{"formula": "bcc Mo(110)/B (3.6 atoms/nm²)/bcc Mo(110) interface", "case": "stacking from bottom to top, close-packed rows parallel", "xc": "r2SCAN", "remark": "an idealized interface", "average net charge of the interlayer's boron atoms from Bader partitioning [e]": -0.74, "shortest B–Mo interatomic distance [angstrom]": 2.21}